* m-hafnium oxide, complex formed by Lu at the Hf position and Nb at the Hf position, in its lowest form at each charge: DD-r²SCAN (remark: the supercell may bias an open shell's anisotropy; not checked against measurements) biaxial strain coefficient of the formation energy ((001) plane, tensile strain positive) in charge state -1, Fermi energy at the valence-band maximum -92 meV/%, strain sensitivity of the charged-state formation energy at the VBM, q = -1, uniaxial tensile stress along [100], signed per unit tensile strain -70 meV/%